LDA predicts that MgVO₃ [Cmcm, No. 63] has a me* of 2.04 m_e.
WC gives a (0001)-oriented Ta₂Mo₃ surface [R3̄m, No. 166] (18.5 Å slab) a theoretical bandgap energy of 0.0 eV.
r²SCAN+SOC gives an Al substitutional on Zn (site 2 of 2) in Pd₁₂Zn₃Bi [P4/mmm, No. 123] (1 out of 6) (remark: doubtful: it includes the strain energy of another functional's geometry) an energy of substitution of -1.2 eV.
r²SCAN gives a (010)-oriented In₂Ga₃AsSb₄ surface [Imm2, No. 44] (6.6 Å slab) an ionization potential of 4.6 eV.
r²SCAN+D3(BJ) predicts that InSbS [Pm, No. 6] has a me* of 0.33 m_e.
r²SCAN gives V12As3P [Fm-3] a near-Fermi-level density of states (DOS, window half-width ≈ 0.4 eV) of 0.684 states/eV per atom and a ΔE_mix vs. Pm3̄n V₃P and Pm3̄n V₃As of 2.178 meV per atom.
PET-OMat-S (machine-learned potential) gives a Ge substitutional on As in HfTiAsP [P3̄m1, No. 164] (1 out of 8) an energy of substitution of 1.0 eV.
r²SCAN gives neutral Y on the Zn site in YSc₂Zn [P4/mmm, No. 123] (32 atoms/cell) a near-Fermi-level density of states (DOS, window half-width ≈ 0.4 eV) of 1.185 states/eV per atom.